First-principles data

Task: estimate the HSE06+TS (on r2SCAN+rVV10's structures) result for SrSb2O4 [#12] (scheme: MBD-FI, parts: layers).
Answer: exfoliation energy in HSE06+TS 21.4 meV/Å²

Q: What does HSE06+TS (on r2SCAN+U+rVV10's structures) give for Si2Te [#2] (scheme: MBD, parts: layers)?
A: The exfoliation energy in HSE06+TS is 24.8 meV/Å².

Task: estimate the HSE06+TS result for CdI2-type hafnium diselenide (scheme: MBD-FI, parts: layers).
Answer: exfoliation energy in HSE06+TS 26.3 meV/Å²

Task: estimate the HSE06+TS (on r2SCAN+rVV10's structures) result for ZrSBr [Pmmn] (scheme: MBD-FI, parts: layers).
Answer: exfoliation energy in HSE06+TS 24.1 meV/Å²

Task: estimate the HSE06+TS (on r2SCAN+rVV10's structures, with its gain from restacking) result for ordered SbTe0.5S2.5 [#63] (scheme: MBD-FI, parts: layers).
Answer: exfoliation energy in HSE06+TS 21.3 meV/Å²

Q: What does HSE06+TS (on r2SCAN+rVV10's structures) give for Bi2O2(TeO3) [#39] (scheme: MBD-FI, parts: layers)?
A: The exfoliation energy in HSE06+TS is 29.99 meV/Å².

Task: estimate the HSE06+TS result for aluminum arsenite [#148] (scheme: MBD-FI, parts: layers).
Answer: exfoliation energy in HSE06+TS 20.5 meV/Å²

Task: estimate the HSE06+TS (on r2SCAN+rVV10's structures) result for tetradymite Bi2Te2S (scheme: MBD-FI, parts: layers).
Answer: exfoliation energy in HSE06+TS 15.6 meV/Å²

Q: What does HSE06+TS give for orthorhombic germanium monosulfide (scheme: MBD-FI, parts: layers)?
A: The exfoliation energy in HSE06+TS is 32.4 meV/Å².

Task: estimate the HSE06+TS (on r2SCAN+rVV10's structures) result for SnH3CPO3 [#14] (scheme: MBD-FI, parts: layers).
Answer: exfoliation energy in HSE06+TS 15.6 meV/Å²

Task: estimate the HSE06+TS (on r2SCAN+rVV10's structures) result for ZnAs2O4 [P21/c] (scheme: MBD-FI, parts: layers).
Answer: exfoliation energy in HSE06+TS 18.7 meV/Å²

Task: estimate the HSE06+TS (on r2SCAN+rVV10's structures) result for hafnium triselenide [#11] (scheme: MBD-FI, parts: layers).
Answer: exfoliation energy in HSE06+TS 24.7 meV/Å²

Task: estimate the HSE06+TS (on r2SCAN+D4's structures) result for 1T-ZrTe2 [P-3m1] (scheme: MBD-FI, parts: layers).
Answer: exfoliation energy in HSE06+TS 28.16 meV/Å²

Q: What does HSE06+TS (on r2SCAN+D4's structures) give for beta-zirconium nitride bromide (scheme: MBD-FI, parts: layers)?
A: The exfoliation energy in HSE06+TS is 24.1 meV/Å².

Q: What does HSE06+TS (on r2SCAN+D4's structures) give for monoclinic GeAs [C2/m] (scheme: MBD-FI, parts: layers)?
A: The exfoliation energy in HSE06+TS is 23.5 meV/Å².

Task: estimate the HSE06+TS result for InAsSe [#62] (scheme: MBD-FI, parts: layers).
Answer: exfoliation energy in HSE06+TS 22.1 meV/Å²

Q: What does HSE06+TS (on r2SCAN+U+rVV10's structures) give for CrOF [Pmmn] (scheme: MBD-FI, parts: layers)?
A: The exfoliation energy in HSE06+TS is 40.22 meV/Å².

Task: estimate the HSE06+TS (on r2SCAN+rVV10's structures) result for SrBi2O4 [C2/m] (scheme: MBD-FI, parts: layers).
Answer: exfoliation energy in HSE06+TS 27.6 meV/Å²

Task: estimate the HSE06+TS (on r2SCAN+U+rVV10's structures) result for vanadium(III) oxybromide [#59] (scheme: MBD-FI, parts: layers).
Answer: exfoliation energy in HSE06+TS 18.3 meV/Å²

Task: estimate the HSE06+TS result for ZrTe3 [P21/m] (scheme: MBD-FI, parts: layers).
Answer: exfoliation energy in HSE06+TS 31.3 meV/Å²